First-principles data

compound  space group  system  method  remark  surface energy [J/m2]
Sr8Ca(1 0 0) surface  I4/mmm  film thickness 12.4 Å  hybrid DFT (HSE06)  doubtful: it includes the strain energy of another functional's geometry  0.42
Lu2MoO6(1 0 1) surface  I-42m  film thickness 11.6 Å  WC  doubtful: it includes the strain energy of another functional's geometry  0.92
La2Pd2SiAs(11-20) surface  P-6m2  film thickness 4.3 Å  hybrid DFT (HSE06)  doubtful: it includes the strain energy of another functional's geometry  1.20
Y2Ga2Se(11-20) surface  R-3m  film thickness 6.1 Å  DFT-PBEsol  -  1.30
Ru5Rh  Cm  (010) surface, 5.4 Å film  hybrid DFT (HSE06)  doubtful: it includes the strain energy of another functional's geometry  3.56
Y3PSb2(1 0 0) surface  I4/mmm  film thickness 10.5 Å  PET-OMAD-S (machine-learned potential)  -  1.16
HfNiGe  F-43m  (110) surface, 8.2 Å film  DFT-PBEsol  -  2.42
BaAgSeF(1 0 0) surface  P4/nmm  film thickness 8.6 Å  optB88-vdW  doubtful: it includes the strain energy of another functional's geometry  0.75
Fe3Pt(1 0 0) surface  I4/mmm  film thickness 3.7 Å  hybrid DFT (HSE06)  doubtful: it includes the strain energy of another functional's geometry  1.91
TaMo3C2N2  P-6m2  (11-20) surface, 4.3 Å film  PET-OMAD-S (machine-learned potential)  -  2.97
HfTa3WC5(1 1 0) surface  I4mm  film thickness 6.7 Å  PET-OMat-S (machine-learned potential)  -  1.10
Pd3CuGa2(1 0 1) surface  P4/mmm  film thickness 11.7 Å  PET-OMat-S (machine-learned potential)  -  1.32
Ag8Sb(1 0 0) surface  I4/mmm  film thickness 8.7 Å  DFT (r2SCAN)  -  0.91
Co3CuAl4(1 1 0) surface  P2/m  film thickness 4.6 Å  r2SCAN+rVV10  -  1.93
Y2TeSe(11-20) surface  P6_3/mmc  film thickness 10.2 Å  hybrid DFT (HSE06)  doubtful: it includes the strain energy of another functional's geometry  0.91
CaNiGe  P4/nmm  (100) surface, 12.4 Å film  DFT-PBEsol  -  1.02
Fe2Co2Ni(11-20) surface  R3m  film thickness 3.7 Å  DFT-PBEsol  -  2.74
LuPb2  I4/mmm  (101) surface, 10.9 Å film  DFT-PBEsol  -  0.76
GaAl2C(10-10) surface  P6_3/mmc  film thickness 13.2 Å  DFT-PBEsol  -  1.48
KClF2  R-3m  (11-20) surface, 10.8 Å film  r2SCAN+D3(BJ)-ATM  -  0.23
CeOs2Si2  I4/mmm  (100) surface, 4.2 Å film  SevenNet-0 (machine-learned potential)  -  1.42
Ba2GeNAs(0 1 0) surface  P2_1/m  film thickness 4.2 Å  optPBE-vdW  doubtful: it includes the strain energy of another functional's geometry  0.44
Ba3Pd2Zn4  C2/m  (110) surface, 8.3 Å film  r2SCAN+SOC  -  0.69
CaIr2Zn4(1 0 1) surface  I4/mmm  film thickness 8.2 Å  r2SCAN+SOC  doubtful: it includes the strain energy of another functional's geometry  1.53